When Hf2TaSe6 (R-3) (+0.8% biaxial strain in the (0001) plane) is calculated with r²SCAN+D3(BJ), the cell volume per atom is 24.2 A^3/atom. We ran PBEsol on Nb3Ga4 (Immm) and found that its average DOS within approximately ±0.2 eV of the Fermi level is 0.440 states/eV per atom, its G_VRH is 75.26 GPa, its E_VRH is 194.8 GPa, its VRH Poisson's ratio is 0.294, its longitudinal sound velocity vl (polycrystalline) is 5.596 km/s and its transverse elastic wave velocity in the polycrystal is 3.023 km/s. When Sn2SiGe2 (R3m) is calculated with r²SCAN, the cell volume per atom is 27.0 A^3/atom. When Ti6ZnSn (P4/mmm) (-0.75% biaxial strain in the (001) plane) is calculated with r²SCAN, the cell volume per atom is 16.8 A^3/atom.